DFT results

Sr3LaSbTe3 [P4/mmm], (001) surface; r²SCAN+rVV10 (remark: may be polar); surface energy γ 0.5 J/m^2
barium copper oxide (BaCu$_{2}$O$_{2}$) [I4$_{1}$/amd], (001) slab; r²SCAN+rVV10; surface energy γ 0.9 J/m^2
silver aluminum oxide (AgAlO$_{2}$) [Pna2$_{1}$], (110) slab; r²SCAN (remark: may be polar); surface energy γ 1.2 J/m^2
Sr$_{5}$O$_{2}$(AsO$_{3}$)(AsO$_{4}$) [P1], (010) slab; r²SCAN; surface energy γ 0.7 J/m^2